First-principles data

crystal; symmetry; case; theory; remark; result
W₂Ir₃Co₃; P-6m2; -; LDA (VWN); -; total magnetic moment per atom 0.14 μ_B/atom
NbVMo₄; P2₁/m; (001)-plane biaxial strain: -1.2%; PET-OMAD-S (machine-learned potential); -; "strain energy 4.107 meV per atom; ⟨σ∥⟩ (tension positive) -3.598 GPa"
SiS; Cmc2₁; -; HSE06+D3(BJ); doubtful: the cells may differ in a second way, such as a distortion that only some of them made, so their differences needn't come from the stated change; calculated E_gap 0.66 eV
CuTlTe₂; P-4m2; -; WC; without LO-TO splitting; highest-frequency Γ mode without LO–TO splitting 178 1/cm